{"formula": "aqueous-phase [Ru(C7H4O3)(H2O)4]+", "case": "octahedral, doublet, ligand bound by 1 carboxyl O and 1 phenolic O; ligand, in any protonation state: salicylate", "xc": "B3LYP-D4/C-PCM with 12 explicit outer waters", "mean bond length from Ru to the ligand's phenolic O [Å]": 1.989, "mean ruthenium–carboxyl oxygen bond length [Å]": 2.002, "d_avg(Ru–OH₂) [Å]": 2.084, "number of solute–H···OH₂ hydrogen bonds to the outer waters": 8, "H-bond count with outer waters (solute as acceptor)": 5}